Calculations on an O atom (bonded to 2 In, 1 Ga and 1 Zn; 3.15 Å from the defect) at an O vacancy holding two H (charge 0; as two H on metals; the missing O was bonded to 1 Ga and 3 Zn; nearest metals Zn at 1.7 Å, Zn at 1.9 Å, Zn at 2.5 Å, Ga at 3.1 Å and In at 3.4 Å) in amorphous InGaZnO4 with r²SCAN (remark: such values missed their lab check; a learned potential made the glass) yield a NQCC C_Q for ¹⁷O of -2.98 MHz and a quadrupole asymmetry parameter η of 0.42.

With HSE06 on r2SCAN geometries, we obtain for an O atom (bonded to 3 Ga at 1.81 to 1.88 Å) in amorphous In-Ga-Zn oxide (In:Ga:Zn = 1:3:2) (defect-free, quenched sample 3) (remark: such values missed their lab check; a learned potential made the glass) a NQCC C_Q for ¹⁷O of 4.41 MHz.

With LAK on r2SCAN geometries, we obtain for an O atom (bonded to 1 In, 1 Ga and 1 Zn at 1.88 to 2.07 Å) in amorphous multicomponent oxide with In, Ga and Zn cations in a mole ratio of 2:2:1 (defect-free quenched configuration #3) (remark: such values missed their lab check; a learned potential made the glass) a NQCC C_Q for ¹⁷O of 5.29 MHz.

Calculations on an O atom (bonded to 2 In and 2 Ga at 1.96 to 2.24 Å) in a-InGaO (In:Ga = 1:5) (defect-free quenched configuration #2) with r2SCAN with semicore states (remark: such values missed their lab check; a learned potential made the glass) yield a NQCC C_Q for ¹⁷O of -3.05 MHz.